First-principles data

Compound	Space group	Method	Wavenumber ν̃ of the most intense IR line [cm-1]	Maximum IR mode intensity [km/mol]	sum of IR intensities [km/mol]	max. polar LO freq. [cm-1]
Co2MnSe4	Fd-3m	r2SCAN and HSE06	231	104	212	286
Pr4O4Se3	Amm2	r²SCAN	331	2314	8069	519
RbInTe2	I4/mcm	r2SCAN+rVV10 and r2SCAN	147	226	440	178
CsFeS2	Immm	r2SCAN+rVV10 and HSE06	314	358	667	401
Fe2P2O7	P21/c	r2SCAN+U and HSE06	1060	1990	8817	1217
RbCaBr3	Pnma	r2SCAN+rVV10 and r2SCAN	196	176	648	249
Rb2KInF6	I4/m	r²SCAN	449	511	1572	492
Ba3YIrO6	R-3c	r²SCAN	384	2099	6830	563
Al5P3S3	Pmm2	r²SCAN	448	1098	5518	555
La3InS6	P21212	r²SCAN	182	1175	5381	370
pyrochlore Er2V2O7	-	r2SCAN+U and HSE06	362	5896	18824	743
AgAlS2	P3m1	r²SCAN	318	1262	2056	482